Computed values

crystal	space group	functional	remark	net spin moment [Bohr magnetons per atom]
orthorhombic V2O5	Fdd2, orthorhombic	r2SCAN+rVV10	-	0.00
Y(O2)(OH)·3H2O	P21/m	r2SCAN+rVV10	-	0.00
monoclinic W2Tl2O7	P21/c, monoclinic	r2SCAN+U+rVV10	-	0.00
orthorhombic PbBa2O4	Pbam, orthorhombic	GGA-PBEsol	-	0.00
triclinic CuP15	P-1, triclinic	r²SCAN	-	0.00
hexagonal MgSr4SiTe2Se	P63/mmc, hexagonal	r2SCAN+rVV10	-	0.00
Ta2Fe2Ru3	I4/mmm	r²SCAN	-	1.05
CaGeO3 perovskite	Pnma, orthorhombic	r2SCANh	-	0.00
TaRh6In5	P4/mmm	r²SCAN	-	0.00
trigonal W3Sb2O12	P-3m1, trigonal	r²SCAN	-	0.00
rhombohedral TaAgO3	R-3, rhombohedral	HSE	-	0.00
orthorhombic SnMgP2	Pna21, orthorhombic	HSE	-	0.00
orthorhombic Pr4O3I4	Pmm2, orthorhombic	rev-vdW-DF2	4f moments left out	0.00
orthorhombic Fe3B4	Immm, orthorhombic	r²SCAN	-	0.00
hexagonal NbSc3N4	P63/mmc, hexagonal	r²SCAN	-	0.00
monoclinic V2HfO7	C2, monoclinic	r²SCAN	-	0.00
orthorhombic N8O16AgP7F48	Cmmm, orthorhombic	HSE06+D3	-	0.00
tetragonal Zn2CuNi2Si	P4/mmm, tetragonal	r²SCAN	-	0.00
K2Au	P63/mmc	r2SCAN+rVV10	-	0.00
triclinic Na16Si7O24	P1, triclinic	HSE	-	0.00
L12-ordered Pd3Ni	-	r²SCAN	-	0.51
orthorhombic GaNi3Sb	Pnma, orthorhombic	HSE	-	0.19
monoclinic V6CN	Pm, monoclinic	r²SCAN	-	0.00
triclinic Hf2Ba5S11	P-1, triclinic	r²SCAN	-	0.00